First-principles data

tetragonal InPd$_{6}$Ta (space group P4/mmm) by DFT (r2SCAN) → bulk modulus 187 GPa
rhombohedral Be$_{17}$Nb$_{2}$ (space group R$\bar{3}$m) by DFT (r2SCAN) → bulk modulus 144 GPa; vs observed: bulk modulus 141 GPa (hR19)
trigonal C$_{3}$Ta$_{2}$Zr (space group P$\bar{3}$m1) by DFT (r2SCAN) → bulk modulus 302 GPa
YAgTe2 (space group P-421m) by DFT (r2SCAN) → bulk modulus 45 GPa
orthorhombic B$_{2}$O$_{4}$Sr (space group Pbcn) by DFT (r2SCAN) → bulk modulus 76 GPa
LaRhGa3 (space group I4mm) by DFT (r2SCAN) → bulk modulus 92 GPa
monoclinic Au$_{2}$Se$_{3}$Sn (space group Cc) by r²SCAN+rVV10 → bulk modulus 25 GPa
HoNi9U2 (space group R-3m, No. 166) by DFT (r2SCAN) → bulk modulus 162 GPa
cubic Pr$_{3}$Sn (space group Pm$\bar{3}$m) by DFT (r2SCAN) → bulk modulus 47 GPa
cubic Eu$_{2}$HgTl (space group Fm$\bar{3}$m) by r²SCAN+rVV10 → bulk modulus 43 GPa
tetragonal Au$_{4}$Cu$_{15}$Ge (space group P4/mmm) by DFT (r2SCAN) → bulk modulus 158 GPa
tetragonal Ge$_{3}$Nb$_{5}$ (space group I4/mcm) by r²SCAN+rVV10 → bulk modulus 198 GPa
orthorhombic In$_{12}$O$_{28}$V$_{3}$W (space group Imm2) by DFT (r2SCAN) → bulk modulus 165 GPa
tetragonal AgBiOSe (space group P4/nmm) by r²SCAN+rVV10 → bulk modulus 86 GPa
orthorhombic BaF$_{4}$Fe (space group Cmc2$_{1}$) by DFT (r2SCAN) → bulk modulus 59 GPa
monoclinic Co$_{3}$DyFeGa (space group P2/m) by DFT (r2SCAN) → bulk modulus 134 GPa